Simulation summary

Formula  Space group  Case  Method  Remark  Result
monoclinic cadmium pyrovanadate  No. 12  -  r2SCAN  -  bulk modulus B 95 GPa
rhombohedral AgLi5AlSn  No. 160  neutral Ag antisite on the Sn site, relative to the pure elements, supercell of 32 atoms  PW91  doubtful: it includes the strain energy of another functional's geometry  formation energy E_f 0.65 eV
hexagonal Mo3TlSe3  No. 176  (0001)-oriented surface, 11.2 Å thick layer  PBEsol  -  specific surface energy 1.02 J m⁻²
orthorhombic ordered Hf0.75Zr0.25N  No. 47  neutral C in an interstitial position, relative to the pure elements, supercell of 32 atoms  PET-OMAD-S (machine-learned potential)  -  formation energy E_f 4.48 eV
rhombohedral GeBi2Te4  No. 166  freestanding sheet, layer number N = 1  vdW-DF-cx  -  energy of cleavage 0.35 J m⁻²
rhombohedral ScSbSe2Te  No. 160  freestanding sheet, layer number N = 1  PBE+D3(BJ)  doubtful  electron affinity (EA) 4.78 eV
rhombohedral bismuth(III) selenide  No. 166  freestanding sheet, layer number N = 1  PBE+D3(BJ)  -  mean NN distance 2.901 Å; thickness between the outermost atoms 7.051 Å; a 4.120 Å
cubic potassium cadmium trichloride  No. 221  neutral vacancy on the Cl sublattice, relative to the pure elements, supercell of 40 atoms  PBEsol  doubtful  formation energy E_f 2.42 eV
B2 LuIr  No. 221  neutral vacancy on the Ir sublattice, supercell of 32 atoms  r2SCAN  -  mean outward NN displacement Δr around the defect -0.029 Å; maximum host-atom displacement 0.029 Å
trigonal ordered Ga0.5Al0.5As  No. 156  substitutional Cd impurity at the Ga site (site 3 of 3), 1 out of 9  r2SCAN  doubtful: it includes the strain energy of another functional's geometry  ΔE_sub 1.25 eV
tetragonal lutetium nickel borocarbide  No. 139  -  PBEsol  -  density of states within about 0.2 eV of the Fermi energy 0.485 states/eV per atom
ordered GaSe0.5S0.5  -  neutral vacancy on the Se sublattice in a sheet, supercell of 48 atoms  PBE  -  thickness between the outermost atoms 3.756 Å; mean outward NN displacement Δr around the defect -0.083 Å; maximum host-atom displacement 0.554 Å
Al4TeSeO2  -  freestanding sheet  PBEsol  doubtful  electron work function 3.79 eV
beta-molybdenum ditelluride  -  freestanding sheet, 2-layer slab  rev-vdW-DF2  -  density of states within about 0.2 eV of the Fermi energy 0.320 states/eV per atom
MoW2Te6  -  freestanding sheet  HSE06  -  electron affinity (EA) 3.41 eV
Hg4SSe2Te  Amm2  Cu substituting for Hg (next to 2 Se and 2 Te), 25% Cu  r2SCAN  -  calculated energy gap between occupied and unoccupied states 0.000 eV
rhombohedral La2AlGaO6  No. 148  -  PBE  -  GH 78.38 GPa; E_Hill 203.9 GPa; largest normal-mode wavenumber at the simulation cell's Brillouin-zone center 695.5 cm⁻¹; formation energy referenced to the R-3c phases of LaGaO3 and LaAlO3 4.178 meV/atom
orthorhombic RuMnO4  No. 65  -  PBEsol  doubtful  density of states within about 0.2 eV of the Fermi energy 0.482 states/eV per atom; spin polarization near EF 14.96 %; maximum spin magnetic moment on a single atom 2.502 μB
orthorhombic ordered Zr0.5Ti0.5Si2  No. 38  substitutional Sc impurity at the Zr site, dopant: Sc, 20%  PBE  -  density of states within about 0.4 eV of the Fermi energy 0.271 states/eV per atom
cubic NiZrF6  No. 225  -  PW91  -  maximum spin magnetic moment on a single atom 1.751 μB
thallium(I) oxide  -  substitutional N impurity at the O site in a sheet, dopant: N, 6.25%  PBEsol  -  VBM depth below vacuum 4.67 eV
monoclinic In3Ga2P4As  No. 8  neutral As antisite on the P site (site 3 of 4), relative to the pure elements, supercell of 30 atoms  PBE+D3(BJ)  doubtful: it includes the strain energy of another functional's geometry  formation energy E_f 0.20 eV
TiWAlSn3  Cc  -  PET-OMAD-S (machine-learned potential)  -  average volume per atom 20.1 Å3/atom
trigonal Pt3NiAl6  No. 156  (11-20)-oriented surface, 8.3 Å thick layer  PET-OMat-S (machine-learned potential)  -  specific surface energy 1.38 J m⁻²